Calculated properties

- HZO [Pc], Al–H defect pair (Al_Hf–H_i), polar orthorhombic phase, Hf and Zr in alternate (001) planes, charge -1, spin 1/2, about C1 symmetry, nucleus: Zr with 7 O at 2.07 to 2.25 Å, 3.54 Å from the atom with the most spin: r2SCAN on HSE06 geometries (remark: hardly checked against measurements for such a metal; this charge is never the stable one; much of the isotropic part may be the PAW potential's error; the isotropic part is numerically unsure by about 3 MHz; the orbital term is left out, and may be large; the isotropic part lacks core polarization; in a test radical the isotropic part was over 25% off the all-electron value) isotropic ⁹¹Zr hyperfine coupling a -11.1 MHz
- bare, unpassivated (001) surface of the monoclinic polymorph of HfO2, surface Hf atom (bonded to 6 O, and to Cl of the adsorbate; 1.1 Å below the adsorbate-free surface's top heavy atom) beside intact adsorbed BCl3, at a coverage of 0.95/nm²: r2SCAN on r2SCAN+rVV10 geometries (remark: the surface is metastable, as it has a lower form; at best metastable, as a reacted form is lower; a bond of the surface opens) Bader charge of Hf (ground state) 2.59 e, Bader charge of Hf (with the core hole, counting its charge) 2.72 e
- zinc-blende ZnS [F-43m], In on Zn's site, in the growth that favours it most, with chemical potentials relative to the elements of 0 eV for In and -0.56 eV for Zn: r2SCAN with HSE06 band edges (remark: not checked against measurements) formation energy with Fermi level at valence band top (charge +1) -1.49 eV, formation energy with Fermi level at valence band top (charge -1) 4.84 eV, formation energy with Fermi level in mid gap 0.20 eV
- aqueous conversion of [Y(C6H4O2)2(H2O)4]⁻ (square antiprismatic, singlet, ligand bound by 4 phenolic O) to [Y(C6H4O2)2(H2O)3]⁻ (pentagonal bipyramidal, singlet, ligand bound by 4 phenolic O), balanced by liquid water; ligand, in any protonation state: catecholate: r2SCAN-D4/SMD//B3LYP-D4 with no outer waters (remark: not checked against measurements) standard Gibbs energy change at 25 °C -6.5 kJ/mol
- atomic Ir adsorbed on Al/Ir-terminated IrAl(110) precovered with 15.6 Al per nm², in-plane cell area 1.02 nm²: rev-vdW-DF2 shortest bond from adsorbate Ir to surface Al 2.34 Å
- initially bare TiN(100), then modified (N replaced by 2 O: 8.4 per nm²), recoil ejection of Ti from the surface, kick along the outward normal to the Ti atom, which has 4 Ti-O bonds to the surface and lies 0.61 Å below the highest atom, 0.71 nm² cell at 0 K: PBEsol on r2SCAN geometries (remark: not checked against measurements; the free atom's calculated spin isn't the real one's) frozen-atom removal energy (to take neutral Ti far away with every atom frozen) 15.81 eV
- Q³ α-cristobalite SiO2(101) surface (4.9 SiOH nm⁻²), band of the Hf-O stretch of OH bonded to Hf (the highest in wavenumber of 3 such; one mode per cell) at the reacting site after the step O-Hf(C5H5)(OH)2* + H2O → O-Hf(OH)3* + CpH (earlier: HfCp(NMe2)3 binds at O-H and loses NMe2 as HNMe2, then H2O replaces the grafted group's NMe2 with OH, releasing HNMe2 (twice)), in-plane cell area of 1.6 nm²: r2SCAN+rVV10 (remark: such values missed their lab check in r2SCAN+rVV10; the product may have lower forms; less sure, as it couples to atoms that were held) harmonic wavenumber 707 cm-1, harmonic wavenumber with D in place of H 687 cm-1
- Ni_Al at the (211) twin boundary in θ-CuAl2, solute on the Al site 1.5 Å away from the interface plane, boundary area of 0.74 nm² per solute atom: DFT (r2SCAN) (remark: not checked against measurements) segregation energy from a substitutional site in bulk CuAl2 (negative if bound) -0.55 eV
- wurtzite Al0.67Sc0.33N with Y on 16.7% of the cation sites, (0001) film at +3% biaxial strain, one quasi-random Al24Sc16Y8N48 cell, uniform polarization reversal through the layered hexagonal structure: DFT (r2SCAN) (remark: the same calculation in r2SCAN+rVV10 missed its lab check; real films switch at far lower fields) intrinsic coercive field from the path's steepest slope (forward) 10.2 MV/cm, intrinsic coercive field from the path's steepest slope (backward) 10.4 MV/cm
- RuAl [Pm-3m], Cu-Cu pair (Cu on Ru's site), CsCl type structure, 108-site supercell, 3.08 Å apart, on lattice sites 2.98 Å apart, sharing 4 host neighbours: DFT (r2SCAN) (remark: not checked against measurements) binding energy (positive if they attract) -0.011 eV
- W_Zn-doped Zn2SnO4 (P4122) at 3.12% Zn-site occupancy, 7.7×10²⁰ cm⁻³, r2SCAN cell dimensions of the dopant-free crystal, periodic neutral dopants on 6-coordinate sites with O ligands, local point group 2, spin-orbit effects excluded: LAK on r2SCAN geometries (remark: not checked against measurements) dopant scattering potential for electrons (rms matrix element times cell volume, between states 0.63 Å⁻¹ apart and 1.11 eV from the band edge) 17 eV Å³
- reaction of adsorbed AlCl2 with adsorbed CuI to form adsorbed AlCl2I and an adsorbed copper atom on Al/Cu-terminated η2-CuAl(001), with cell axes ordered b < c < a: rev-vdW-DF2 (remark: this method puts whole depositions too far uphill) reaction energy (each species adsorbed separately) 0.30 eV